Simulation summary

| crystal | symmetry | method | remark | enthalpy of mixing ΔH_mix from the Cmmm end members TiP4 and TiSb4 [meV per atom] |
|---|---|---|---|---|
| TiSb2P2 | Amm2 | HSE06 | doubtful: the cell and its end members may not have kept one structure | 18.07 |